Calculated properties

Q: What does HSE06 on r2SCAN geometries give for an O atom (bonded to 3 Ga at 1.83 to 1.99 Å) in In-Ga-Zn oxide (amorphous, 1:4:1 metal atomic ratio) (defect-free, quenched sample 1) (remark: such values missed their lab check; a learned potential made the glass)?
A: The ¹⁷O NMR quadrupolar coupling parameter C_Q is 5.54 MHz.